Computed values

When one impact of a neutral 75 eV Ar atom on Cl-passivated 2×1 Si(100) surface with each dimer atom capped by a single Cl (θ$_i$ = 0°, aim point 0.1 Å off the centre of the largest gap between the top atoms, impact parameters 1.90 Å to Si (1.2 Å below the top) and 0.15 Å to Si (2.5 Å below the top), T = 0 K, at the instant of maximum force on the projectile) is calculated with r2SCAN meta-GGA (remark: not checked against measurements; one trajectory, not a mean), the potential energy (relative to the slab at rest and the projectile far away) is 34.83 eV.
We ran RPBE on r2SCAN geometries on one impact of a neutral 50 eV Ar atom on HF-dosed α-quartz SiO$_2$(0001) (9.7 geminal silanols nm⁻², 5.6 HF nm⁻²) (incident along the normal, aimed at a point 0.1 Å from the highest Si atom, on a line that passes 0.63 Å from O 3.1 Å above the top and 0.63 Å from H 2.6 Å above the top, slab at 0 K, at the moment of the greatest force on the projectile) (remark: not checked against measurements; one trajectory, not a mean) and found that its potential energy (relative to the slab at rest and the projectile far away) is 13.34 eV.